DFT results

PBE run on SnSiO4 (Cmmm), (010) surface, 12.9 Å film finished: ionization potential = 7.25 eV
PBE+D3(BJ) run on orthorhombic zinc orthosilicate (Pbam), (010) face, 14.0 Å slab finished: ionization potential = 5.54 eV
LDA run on monoclinic ordered YSc1.5Al0.5N3 (C2/m), (010) face, 14.6 Å slab finished: ionization potential = 2.72 eV
optB86b-vdW run on monoclinic SiGe2N4 (P21/m), (010) face, 7.6 Å slab finished: ionization potential = 6.08 eV